DFT results

We ran DFT (r2SCAN) on Sb_{Ga} in GaP (gallium(III) phosphide) (total magnetic moment 1 μB for q = +1 and 0 μB for q = 0) and found that its mass-weighted displacement ΔQ between the charge states (+1/0) is 4.09 amu^½ Å and its largest displacement of an atom between the charge states (+1/0) is 0.25 Å.
We ran HISS on a nearest-neighbor O_{N}–V_{N} pair in β-silicon nitride (N sites with 3 Si ligands, mean bond length 1.73 Å, and 3 Si ligands, mean bond length 1.74 Å, net spin moment 0 μB when the charge is +2 and 1 μB when it is +1, metastable geometry at charge +1) (remark: one charge is never the lowest (negative U); the pair isn't bound at some charges) and found that its mass-weighted displacement ΔQ between the charge states (+2/+1) is 1.91 amu^½ Å and its largest displacement of an atom between the charge states (+2/+1) is 0.18 Å.
When a nearest-neighbor O_{N}–Hᵢ pair in AlN (aluminum nitride) (total magnetic moment 1 μB for q = +1 and 0 μB for q = 0) is calculated with HISS (remark: one charge is never the lowest (negative U)), the mass-weighted displacement ΔQ between the charge states (+1/0) is 1.58 amu^½ Å and the largest displacement of an atom between the charge states (+1/0) is 0.34 Å.
We ran HISS on a nearest-neighbor P_{C}–Sc_{Si} pair in 4H-silicon carbide (on the quasi-cubic site of C and the quasi-cubic site of Si, net spin 1 μB at charge +1 and 0 μB at charge 0) and found that its mass-weighted displacement ΔQ between the charge states (+1/0) is 0.98 amu^½ Å and its largest displacement of an atom between the charge states (+1/0) is 0.11 Å.
We ran DFT (r2SCAN) on a nearest-neighbor Ge_{Ga}–V_{Ga} pair in GaN (gallium(III) nitride) (total magnetic moment 2 μB for q = 0 and 1 μB for q = -1) and found that its mass-weighted displacement ΔQ between the charge states (0/-1) is 1.33 amu^½ Å and its largest displacement of an atom between the charge states (0/-1) is 0.09 Å.
When Ag_{Si} in α-quartz silicon dioxide (space group P3₂21) (total magnetic moment 2 μB for q = +1 and 1 μB for q = 0) is calculated with hybrid DFT (HSE06) (remark: the same atoms are lower as another defect), the mass-weighted displacement ΔQ between the charge states (+1/0) is 3.72 amu^½ Å and the largest displacement of an atom between the charge states (+1/0) is 0.27 Å.
We ran DFT (r2SCAN) on a nearest-neighbor V_{O}–Hᵢ pair in HfZrO₄ (HZO) (space group Pc) (on the O sublattice with 2 Hf and 2 Zr neighbours, average bond length 2.19 Å, total magnetization 0 μB for q = -1 and 1 μB for q = -2, in a metastable structure at q = -2) (remark: one charge would lose its carrier to a band) and found that its mass-weighted displacement ΔQ between the charge states (-1/-2) is 2.31 amu^½ Å and its largest displacement of an atom between the charge states (-1/-2) is 0.32 Å.
When interstitial O near the interface of amorphous HfO2 on amorphous SiO2 (3.4 Å into the amorphous HfO2 from interface 2, bonded to 2 O at charge +2, bonded to 4 Hf at charge -2) is calculated with hybrid DFT (HSE06) (remark: one site in one model; the glass itself may hold the carrier; not converged with the cell's size; its depth differs with its charge; this method missed its lab check; includes rebonding), the mass-weighted displacement ΔQ between the charge states (+2/0) is 23.1 amu^½ Å.
When a nearest-neighbor Mg_{Ga}–V_{Ga} pair in β-gallium(III) oxide (space group C2/m) (on the 4-fold O-coordinated Ga site (mean Ga–O 1.84 Å) and the 6-fold O-coordinated Ga site (mean Ga–O 2.00 Å), magnetic moment 1 μB in the +1 charge state and 2 μB in the 0 state, metastable configuration for charges +1 and 0) is calculated with HISS (remark: the same atoms are lower as another defect; may be a broken-symmetry spin state; one charge is never the lowest (negative U); the pair isn't bound at some charges), the mass-weighted displacement ΔQ between the charge states (+1/0) is 2.53 amu^½ Å and the largest displacement of an atom between the charge states (+1/0) is 0.14 Å.
When Hᵢ in rhombohedral LAO (space group R3̄c) (total magnetic moment 1 μB for q = 0 and 0 μB for q = -1) is calculated with DD-r2SCAN (remark: one charge is never the lowest (negative U)), the mass-weighted displacement ΔQ between the charge states (0/-1) is 2.37 amu^½ Å and the largest displacement of an atom between the charge states (0/-1) is 0.72 Å.
When a nearest-neighbor Sn_{Ga}–V_{In} pair in InGaZnO₄ (IGZO) (space group P2/m) (ordered cation arrangement, at the In site with 6 O nearest neighbours, mean distance 2.19 Å, net magnetization 2 μB in charge state 0 and 1 μB in charge state -1) is calculated with DD-r2SCAN (remark: one charge is never the lowest (negative U); the same atoms are lower as another defect), the mass-weighted displacement ΔQ between the charge states (0/-1) is 3.09 amu^½ Å and the largest displacement of an atom between the charge states (0/-1) is 0.20 Å.
When Pd_{Mg} in MgO (magnesia) (total magnetic moment 0 μB for q = +2 and 1 μB for q = +1) is calculated with DFT (r2SCAN), the mass-weighted displacement ΔQ between the charge states (+2/+1) is 1.37 amu^½ Å and the largest displacement of an atom between the charge states (+2/+1) is 0.19 Å.
We ran DD-r2SCAN on Se_{O} in monoclinic zirconium dioxide (space group P2₁/c) (O site, CN = 4 (Zr), d_avg = 2.21 Å, M = 1 μB (q = +5), 0 μB (q = +4)) (remark: it has rearranged away from the named sites; one charge is never the lowest (negative U); an unsure charge correction) and found that its mass-weighted displacement ΔQ between the charge states (+5/+4) is 2.22 amu^½ Å and its largest displacement of an atom between the charge states (+5/+4) is 0.12 Å.
When a nearest-neighbor Y_{Hf}–Hᵢ pair in baddeleyite-type hafnia (total magnetic moment 1 μB for q = +1 and 0 μB for q = 0) is calculated with hybrid DFT (HSE06), the mass-weighted displacement ΔQ between the charge states (+1/0) is 3.35 amu^½ Å and the largest displacement of an atom between the charge states (+1/0) is 0.16 Å.
When a nearest-neighbor Be_{Ga}–V_{As} pair in GaAs (gallium(III) arsenide) (total magnetic moment 0 μB for q = +2 and 1 μB for q = +1) is calculated with hybrid DFT (HSE06) (remark: one charge is never the lowest (negative U)), the mass-weighted displacement ΔQ between the charge states (+2/+1) is 5.19 amu^½ Å and the largest displacement of an atom between the charge states (+2/+1) is 0.34 Å.
We ran DD-r2SCAN on a nearest-neighbor V_{Ge}–Oᵢ pair in zinc-blende GeSi (atomically ordered alloy, net magnetization 0 μB/cell (q = 0), 1 μB/cell (q = -1), metastable structure at q = -1) and found that its mass-weighted displacement ΔQ between the charge states (0/-1) is 2.71 amu^½ Å and its largest displacement of an atom between the charge states (0/-1) is 0.17 Å.
We ran hybrid DFT (HSE06) on interstitial O near the a-SiO₂/a-InGaZnO₄ interface (model 2) (6.3 Å into the amorphous InGaZnO4 from interface 2, bonded to 1 Ga + 1 In + 1 Zn at charge +2, bonded to 1 Ga + 1 In + 1 Zn at charge -2) (remark: one site in one model; a metastable level; the glass itself may hold the carrier; the defect moves or rebonds away from this site; its depth differs with its charge; this method missed its lab check; includes rebonding) and found that its mass-weighted displacement ΔQ between the charge states (0/-1) is 24.4 amu^½ Å.
We ran hybrid DFT (HSE06) on interstitial O near the interface of amorphous HfO2 on amorphous InGa3Zn2O8 (0.3 Å into the amorphous InGa3Zn2O8 from interface 1, bonded to 1 O + 2 Zn at charge +1, bonded to 2 Hf + 2 Zn at charge -2) (remark: one site in one model; the glass itself may hold the carrier; includes a wider rearrangement of the stack; this method missed its lab check; includes rebonding) and found that its mass-weighted displacement ΔQ between the charge states (0/-2) is 39.9 amu^½ Å.
When Taᵢ in α-aluminum oxide (space group R3̄c) (total magnetic moment 1 μB for q = +2 and 2 μB for q = +1) is calculated with HISS (remark: one charge is never the lowest (negative U)), the mass-weighted displacement ΔQ between the charge states (+2/+1) is 1.86 amu^½ Å and the largest displacement of an atom between the charge states (+2/+1) is 0.14 Å.
When V_{O} in cassiterite (stannic oxide) (total magnetic moment 0 μB for q = +2 and 1 μB for q = +1) is calculated with hybrid DFT (HSE06), the mass-weighted displacement ΔQ between the charge states (+2/+1) is 3.00 amu^½ Å and the largest displacement of an atom between the charge states (+2/+1) is 0.14 Å.
We ran HISS on Cᵢ in diamond (carbon) (total magnetic moment 1 μB for q = +1 and 0 μB for q = 0) (remark: the spin is unsure; may be a broken-symmetry spin state) and found that its mass-weighted displacement ΔQ between the charge states (+1/0) is 0.53 amu^½ Å and its largest displacement of an atom between the charge states (+1/0) is 0.05 Å.
We ran hybrid DFT (HSE06) on an O vacancy near the interface of amorphous La2O3 on amorphous HfO2 (2.3 Å into the amorphous La2O3 from interface 1, at a site bonded to 4 La) (remark: one site in one model; the glass itself may hold the carrier; includes a wider rearrangement of the stack; a lower structure may be missing; this method missed its lab check; includes rebonding) and found that its mass-weighted displacement ΔQ between the charge states (+2/0) is 21.6 amu^½ Å.
We ran DFT (r2SCAN) on Sc_{La} in hexagonal lanthana (total magnetic moment 1 μB for q = +1 and 0 μB for q = 0) (remark: one charge would lose its carrier to a band) and found that its mass-weighted displacement ΔQ between the charge states (+1/0) is 2.29 amu^½ Å and its largest displacement of an atom between the charge states (+1/0) is 0.10 Å.
When a nearest-neighbor Cu_{Zn}–V_{O} pair in ZnO (zinc(II) oxide) (total magnetic moment 1 μB for q = 0 and 0 μB for q = -1) is calculated with hybrid DFT (HSE06) (remark: one charge is never the lowest (negative U)), the mass-weighted displacement ΔQ between the charge states (0/-1) is 4.60 amu^½ Å and the largest displacement of an atom between the charge states (0/-1) is 0.50 Å.
We ran HISS on a nearest-neighbor Se_{Si}–Sn_{Si} pair in Si (silicon) (total magnetic moment 0 μB for q = +2 and 1 μB for q = +1) and found that its mass-weighted displacement ΔQ between the charge states (+2/+1) is 0.71 amu^½ Å and its largest displacement of an atom between the charge states (+2/+1) is 0.04 Å.
We ran HISS on a nearest-neighbor V_{In}–Fᵢ pair in bixbyite indium(III) oxide (In site, CN = 6 (O), d_avg = 2.19 Å, M = 1 μB (q = -1), 0 μB (q = -2)) (remark: one charge is never the lowest (negative U); the same atoms are lower as another defect; it has rearranged away from the named sites) and found that its mass-weighted displacement ΔQ between the charge states (-1/-2) is 13.70 amu^½ Å and its largest displacement of an atom between the charge states (-1/-2) is 2.18 Å.
We ran DFT (r2SCAN) on Co on Ti's site in tetragonal SrTiO3 (space group I4/mcm) (net spin 2 μB at charge +1 and 1 μB at charge 0) (remark: the same atoms are lower as another defect; the spin is unsure; depends on the cell's size; may include a distortion of the host itself) and found that its mass-weighted displacement ΔQ between the charge states (+1/0) is 2.09 amu^½ Å and its largest displacement of an atom between the charge states (+1/0) is 0.13 Å.
When an O vacancy near the interface of amorphous Y2O3 on amorphous SiO2 (3.0 Å into the amorphous SiO2 from interface 1, at a site bonded to 2 Si) is calculated with hybrid DFT (HSE06) (remark: one site in one model; a nearby site is lower; a lower state of another sort isn't counted; includes a wider rearrangement of the stack; not converged with the cell's size; this method missed its lab check; includes rebonding), the mass-weighted displacement ΔQ between the charge states (+2/0) is 21.1 amu^½ Å.
When missing N atom near the interface of a Si₃N₄ film on GaN(11̄00) (a-Si₃N₄ side, 4.1 Å from interface 2, site with 3 Si nearest neighbors) is calculated with hybrid DFT (HSE06) (remark: one site in one model; one charge is only metastable; this method missed its lab check; includes rebonding), the mass-weighted displacement ΔQ between the charge states (+1/-1) is 8.5 amu^½ Å.
We ran hybrid DFT (HSE06) on O interstitial near the amorphous Al₂O₃/amorphous SiO₂ interface (layer: amorphous Al₂O₃, distance from interface 1: 4.7 Å, bonded atoms: 2 Al + 1 O (charge +1), 3 Al (charge -2)) (remark: one site in one model; a metastable level; includes a wider rearrangement of the stack; not converged with the cell's size; this method missed its lab check; includes rebonding) and found that its mass-weighted displacement ΔQ between the charge states (0/-1) is 10.6 amu^½ Å.
When near-interface O vacancy in SiO₂/Si(110) (a-SiO₂ side, 2.4 Å from interface 1, site with 2 Si nearest neighbors) is calculated with hybrid DFT (HSE06) (remark: one site in one model; a metastable level; not converged with the cell's size; this method missed its lab check; includes rebonding), the mass-weighted displacement ΔQ between the charge states (+2/+1) is 10.6 amu^½ Å.
When F_{O} in alpha-beryllia (N↑ − N↓ equivalent to 1 μB at q = -2 and 0 μB at q = -3, higher-lying local minimum at q = -2) is calculated with HISS (remark: it has rearranged away from the named sites; one charge is never the lowest (negative U)), the mass-weighted displacement ΔQ between the charge states (-2/-3) is 4.69 amu^½ Å and the largest displacement of an atom between the charge states (-2/-3) is 0.85 Å.